First-principles data

Q: What does LDA give for tetragonal P42/nmc ZrO2 co-doped with Al on 12.5% of cation sites and F on 6.25% of anion sites (zero stress, one Zr28Al4O60F4 special quasirandom structure (SQS)) (remark: not checked against measurements; the tetragonal cell is distorted, and is tetragonal only on average)?
A: The tr(ε∞)/3 is 5.15.

Task: estimate the r²SCAN+rVV10 result for methoxo(methyl)bis(methylcyclopentadienyl)hafnium adsorbed on a full inhibitor layer of acetylacetone (enol) (bound by Hacac + OH* → C5H7O2* + H2O; 3.3 per nm²) on amorphous HfO2 with 6.7 OH per nm² (1.19 nm² cell) (remark: not checked against measurements; one patch of a glass that a learned potential made).
Answer: energy of molecular adsorption, with negative values meaning bound -0.74 eV

Q: What does r2SCAN give for a Zn atom (bonded to 4 O; 2.10 Å from the defect) at an O vacancy (charge +2; the missing O was bonded to 1 In, 2 Ga and 1 Zn; nearest metals Ga at 1.9 Å, Ga at 2.0 Å, Zn at 2.1 Å, In at 2.5 Å and Zn at 3.7 Å) in amorphous InGaZnO4 of low density (5.24 g/cm³) (remark: not checked against measurements; a learned potential made the glass; includes a lasting rearrangement of the glass; without the cell's charged background, about 0.2 eV higher per unit of positive charge; with the core hole its sign may differ)?
A: The initial-state Zn 1s core-level shift (CLS) from the mean Zn binding energy in the defect-free film is -0.06 eV and the Zn 1s binding energy shift without final-state effects, relative to the same atom in the absence of the defect is -0.33 eV.

Q: What does PBE0-D3(BJ)//ωB97X-D3(BJ) give for the gas-phase dissociative ionization e⁻ + ZnMe2(thf) → ZnMe2⁺ + THF + 2 e⁻ (thf: tetrahydrofuran) (remark: not checked against measurements)?
A: The reaction threshold energy from thermochemistry at 0 K is 9.05 eV.

Task: estimate the HSE06 (partly with r²SCAN force constants) + T-matrix result for phosphorus-site oxygen in c-boron phosphide (q = -1, with off-site relaxation of the oxygen atom) (remark: not checked against measurements; from a small supercell, whose images affect the defect strongly).
Answer: resonant frequency of phonon–defect scattering 4.9 THz

Q: What does r²SCAN-D4//ωB97X-D3(BJ) give for gaseous Si(OMe)3(OEt) (name: ethoxytrimethoxysilane) (remark: not checked against measurements)?
A: The ionisation energy (vertical) is 9.27 eV and the adiabatic ionization energy (AIE) is 8.99 eV.

Task: estimate the PBEsol on HSE06 geometries result for titanium-site copper in rutile titania (P4_2/mnm) (charge -1, spin 1, about D2h symmetry, nucleus: Ti with 6 O at 1.90 to 1.99 Å, 2.92 Å from the atom with the most spin, mean of 2 alike) (remark: not checked against measurements).
Answer: nuclear quadrupole coupling constant CQ of ⁴⁷Ti -16.8 MHz

Q: What does HSE06 ΔSCF on r²SCAN+rVV10 geometries give for a surface O atom (bonded to 2 Si; 2.4 Å below the surface's top heavy atom; one of 8 alike) of SiO2(101) (α-cristobalite, 4.9 Si–CH3 nm⁻²) (remark: its lab check passed, but had no case like this)?
A: The O 1s core ionization energy (vacuum-level reference, calibrated using one measured peak) is 536.85 eV and the ΔEB(O 1s) relative to the substrate line is 0.10 eV.